Computed values

DD-RSH-CAM predicts that a Cu_{Mg} center (site 4 of 4) in ordered MgSe₀.₅Te₀.₅ (Cm, monoclinic) (substituted fraction x = 1/16) has a calculated energy separation between the highest filled and lowest empty states of 3.343 eV, a M_tot per cell of 1 Bohr magnetons and a maximum local spin moment of 0.860 Bohr magnetons.
DFT-PBEsol gives SnLa₂SrO₆ (P2₁/c, monoclinic) an enthalpy of formation of -2.8 eV/atom.
optB88-vdW predicts that Mo₂VNb₃Si₂ (Pmm2, orthorhombic) (remark: doubtful: it includes the strain energy of another functional's geometry) has an enthalpy of formation of -0.3 eV/atom.
r2SCAN+D3(BJ) predicts that a sheet of ZrSeTe (P2₁/m, monoclinic) (2 monolayers) has a cleavage energy of 0.3 J/m².
optB88-vdW gives AlAuSc (P6̄2c, hexagonal) a density of states N(E) averaged over approximately EF ± 0.4 eV of 0.476 states/eV per atom.
DFT-r2SCAN predicts that In₈Sr (I4/mmm, tetragonal) has an enthalpy of formation of -0.2 eV/atom.
DFT-r2SCAN predicts that the (001) surface plane of cerium antimonide (Fm3̄m, cubic) (15.7-Å-thick slab) (remark: doubtful) has an electron spin polarization in an energy window around EF of 95.18 %.
DFT-r2SCAN gives an Y_{Ba} center in ordered Ba₀.₂₅Sr₀.₇₅O (Cmmm, orthorhombic) (substituted fraction x = 1/4) an energy of substitution of -1.0 eV.
rev-vdW-DF2 gives NbW2SSe5 (Cm) an enthalpy of formation of -0.7 eV/atom.
r2SCAN+D3(BJ)-ATM+SOC predicts that Pd₃Sr₃Si (P1̄, triclinic) has a density of states N(E) averaged over approximately EF ± 0.4 eV of 0.435 states/eV per atom.
DFT (LDA) predicts that the (100) surface plane of sodium tetraiodoaluminate (I4̄, tetragonal) (14.3-Å-thick slab) (remark: doubtful: it includes the strain energy of another functional's geometry) has a surface energy σ of 0.1 J/m².
DFT-HSE06 predicts that the (100) surface of Ru3Rh (Imm2) (4.0 Å film) has a density of states N(E) averaged over approximately EF ± 0.2 eV of 0.999 states/eV per atom.
rev-vdW-DF2 gives Ge₆Si₅C₃ (Cm, monoclinic) a density of states N(E) averaged over approximately EF ± 0.4 eV of 0.062 states/eV per atom.
MVS predicts that the (010) surface plane of Rh₂AsBi (P2₁/c, monoclinic) (9.8-Å-thick slab) has a work function of 4.7 eV.
GLLB-SC gives Zn₃BeSe₃S (R3m, rhombohedral) a hole effective mass mh* harmonically averaged over directions of 0.381 m_0.
DFT-r2SCAN gives Tl₃NaBr₄ (Cmmm, orthorhombic) a lattice parameter a of 9.318 Å, a lattice parameter b of 13.05 Å and a lattice parameter c of 4.576 Å.